Simulation summary

Formula; Symmetry; Case; expt.; Method; Remark; Result
Li₂RhAl intermetallic; F4̄3m, cubic; in the Li₂RhGa lattice; -; PBE; -; "N(E) within ~0.2 eV of EF 0.325 states/eV per atom; avg. Fermi velocity vF 7.936 10⁵ m/s"
lanthanum hexaboride; Pm3̄m, cubic; -; -; revTPSS; -; N(E) within ~0.2 eV of EF 0.125 states/eV per atom
B2 CoFe; -; at p = 7.5 GPa; CoFe (CuZn type, Pm-3m) at ambient pressure: ordered moment = 3 μB (for Fe, ordered state); SCAN; -; "N(E) within ~0.2 eV of EF 0.414 states/eV per atom; spin polarization around the Fermi energy -32.61 %; maximum local spin moment 2.963 Bohr magnetons"
rock salt cadmium telluride; -; -; -; PBEsol; -; "N(E) within ~0.2 eV of EF 0.429 states/eV per atom; avg. Fermi velocity vF 5.922 10⁵ m/s"
Mn₃Fe₃Ga₂ intermetallic; Amm2, orthorhombic; (010) in-plane biaxial strain of +3%, no out-of-plane cell relaxation; -; PBEsol; -; "N(E) within ~0.2 eV of EF 1.064 states/eV per atom; spin polarization around the Fermi energy 21.72 %; maximum local spin moment 1.966 Bohr magnetons; strain-induced change in total energy 25.92 meV atom⁻¹; mean in-plane stress (negative in compression) 11.33 GPa"
Hf₂MoN₃ (hafnium molybdenum nitride); P3̄m1, trigonal; in the Hf₂ZrN₃ lattice; -; revPBE; -; N(E) within ~0.2 eV of EF 0.479 states/eV per atom
HfPtSiP; P4/nmm, tetragonal; -; -; optB88-vdW; -; N(E) within ~0.2 eV of EF 0.430 states/eV per atom
NbCrAlC (niobium chromium aluminum carbide); P6₃mc, hexagonal; -; -; PBE; -; N(E) within ~0.2 eV of EF 0.540 states/eV per atom
Fe₂Co₃PtNi₂ intermetallic; Pmmm, orthorhombic; biaxially strained by -1% in the (001) plane; -; PBEsol; -; "N(E) within ~0.2 eV of EF 0.827 states/eV per atom; spin polarization around the Fermi energy -52.37 %; maximum local spin moment 2.765 Bohr magnetons; strain-induced change in total energy 2.083 meV atom⁻¹; mean in-plane stress (negative in compression) -2.769 GPa"
TiMoC (titanium molybdenum carbide); R3m, rhombohedral; -; -; r²SCAN; -; "N(E) within ~0.2 eV of EF 0.683 states/eV per atom; avg. Fermi velocity vF 2.632 10⁵ m/s"
CoNiGe₂ (cobalt nickel germanide); Pmn2₁, orthorhombic; -; -; PBEsol; -; N(E) within ~0.2 eV of EF 0.399 states/eV per atom
Ru₇Pt₃ intermetallic; Amm2, orthorhombic; -; -; LDA; -; N(E) within ~0.2 eV of EF 1.015 states/eV per atom
zinc silicon nitride; P6̄m2, hexagonal; -; -; r²SCAN+rVV10; -; "N(E) within ~0.2 eV of EF 0.260 states/eV per atom; avg. Fermi velocity vF 5.216 10⁵ m/s"
Ag₆InSn intermetallic; P4/mmm, tetragonal; biaxially strained by -1.5% in the (001) plane; -; r²SCAN; -; N(E) within ~0.2 eV of EF 0.289 states/eV per atom
vanadium(III) oxychloride; -; 2D sheet, ε_biax = +2% in plane; -; PBEsol; -; "N(E) within ~0.2 eV of EF 0.765 states/eV per atom; spin polarization around the Fermi energy 99.63 %; maximum local spin moment 1.854 Bohr magnetons; strain-induced change in total energy 7.729 meV atom⁻¹; average in-plane stress σ2D (+ tensile, − compressive) 3.118 N/m"
PtPdAuIn intermetallic; Pmm2, orthorhombic; biaxially strained by -0.5% in the (001) plane; -; PBEsol; -; "N(E) within ~0.2 eV of EF 0.284 states/eV per atom; avg. Fermi velocity vF 8.394 10⁵ m/s"
PtAu₂CoSi₄ (platinum gold cobalt silicide); Pm, monoclinic; -; -; MS2; -; N(E) within ~0.2 eV of EF 0.351 states/eV per atom
MnFe₂Pt intermetallic; Pmm2, orthorhombic; biaxially strained by +1% in the (100) plane; -; r²SCAN; -; "N(E) within ~0.2 eV of EF 0.621 states/eV per atom; spin polarization around the Fermi energy -53.79 %; maximum local spin moment 3.721 Bohr magnetons"
La₂FeAlO₆ (lanthanum iron aluminum oxide); R3̄, rhombohedral; -; -; rSCAN; doubtful: the run may have ended in a false, metastable or unconverged electronic or spin state; "N(E) within ~0.2 eV of EF 0.769 states/eV per atom; spin polarization around the Fermi energy -44.16 %; maximum local spin moment 2.267 Bohr magnetons"
RuNiCo₂ intermetallic; P4/mmm, tetragonal; -; -; revPBE; -; "N(E) within ~0.2 eV of EF 1.324 states/eV per atom; avg. Fermi velocity vF 2.759 10⁵ m/s; spin polarization around the Fermi energy 8.35 %; maximum local spin moment 1.350 Bohr magnetons"
BaSbPO₂; P4/mmm, tetragonal; -; -; MS2; -; N(E) within ~0.2 eV of EF 0.442 states/eV per atom
SbGa₂P₂As; Imm2, orthorhombic; -; -; PBEsol; -; N(E) within ~0.2 eV of EF 0.445 states/eV per atom
IrPdSi2; Pmn21; -; -; PBEsol; -; N(E) within ~0.2 eV of EF 0.180 states/eV per atom
Sc₃TiN₄ (scandium titanium nitride); Pm3̄m, cubic; uniaxially strained by +3% along [111]; -; r²SCAN; doubtful; N(E) within ~0.2 eV of EF 0.167 states/eV per atom
PtNiGeSi; P21/m; -; -; PBE; -; N(E) within ~0.2 eV of EF 0.363 states/eV per atom
Ba₂CuTeO₆; I4/mmm, tetragonal; -; -; PBE; -; "N(E) within ~0.2 eV of EF 0.029 states/eV per atom; spin polarization around the Fermi energy -50.35 %; maximum local spin moment 0.706 Bohr magnetons"
ordered Hf₀.₇₅Zr₀.₂₅N; Pm3̄m, cubic; -; -; r²SCAN; -; N(E) within ~0.2 eV of EF 0.299 states/eV per atom
Mn₃Co₃Pt₂ intermetallic; P4mm, tetragonal; biaxially strained by -1% in the (001) plane; -; r²SCAN; not the ground state; "N(E) within ~0.2 eV of EF 0.521 states/eV per atom; spin polarization around the Fermi energy -37.21 %; maximum local spin moment 3.876 Bohr magnetons; mean in-plane stress (negative in compression) -0.960 GPa"
YCr₂B₆ (yttrium chromium boride); Immm, orthorhombic; -; -; MS2; -; N(E) within ~0.2 eV of EF 0.435 states/eV per atom
Hg₄SSe₂Te; Cm, monoclinic; in the Pb₄SSe₂Te lattice; -; PBEsol; -; N(E) within ~0.2 eV of EF 0.218 states/eV per atom
ordered Ge₀.₃₇₅Si₀.₆₂₅; Amm2, orthorhombic; in the Pb₃Si₅ lattice; -; PBE; -; N(E) within ~0.2 eV of EF 0.060 states/eV per atom
alpha-tantalum hemicarbide; P3̄m1, trigonal; -; -; PBE; -; N(E) within ~0.2 eV of EF 0.238 states/eV per atom